{"formula": "MgCdSe2(11-20)", "sg": "P3m1", "case": "slab thickness = 6.5 Å", "xc": "PBEsol", "ionization energy [eV]": 6.0}
{"formula": "BiSbI6", "sg": "R3", "case": "isolated sheet, 3 monolayers", "xc": "revPBE+D3", "calculated smallest direct gap [eV]": 2.215}
{"formula": "Zn2SSe", "sg": "P3m1", "case": "(11-20) surface, 7.9 Å film", "xc": "PBE+D3(BJ)", "electron affinity [eV]": 3.7}
{"formula": "SnGeO4(001)", "sg": "P2_1/c", "case": "slab thickness = 10.2 Å", "xc": "HSE06", "calculated smallest direct gap [eV]": 2.582}
{"formula": "AlB2-type vanadium diboride", "xc": "PBEsol", "density of states within about 0.4 eV of the Fermi level [states/eV per atom]": 0.377}
{"formula": "In4GaP4As", "sg": "Cm", "xc": "PBEsol", "lattice constant a [Å]": 21.43, "lattice constant b [Å]": 4.116, "lattice constant c [Å]": 5.821, "density [g/cm³]": 4.890, "mean distance to the nearest neighbour [Å]": 2.480, "β of the conventional cell [°]": 105.7}
{"formula": "luzonite AlGa3As4", "case": "substitutional tin impurity at the gallium site, 1 out of 12", "xc": "PET-OMAD-S (machine-learned potential)", "substitution energy [eV]": 0.7}
{"formula": "RuFe2Ni(110)", "sg": "P4/mmm", "case": "slab thickness = 6.3 Å", "xc": "PBE", "density of states within about 0.2 eV of the Fermi level [states/eV per atom]": 1.441, "spin polarisation near the Fermi level [%]": -11.77, "largest spin moment on one atom [μB]": 3.026}
{"formula": "WMoTe4", "sg": "Pmn21", "case": "sheet, 2 layers", "xc": "PBE+D3(BJ)", "density of states within about 0.2 eV of the Fermi level [states/eV per atom]": 0.228}
{"formula": "Ge2N2O", "sg": "Cmc2_1", "xc": "PBEsol", "formation energy [eV per atom]": -0.6}
{"formula": "GeSiO4(100)", "sg": "Pmn2_1", "case": "slab thickness = 5.6 Å", "xc": "PBEsol", "electron affinity [eV]": 5.3}
{"formula": "Cu4Al3(11-20)", "sg": "R-3m", "case": "slab thickness = 6.7 Å", "xc": "r²SCAN", "density of states within about 0.2 eV of the Fermi level [states/eV per atom]": 0.314}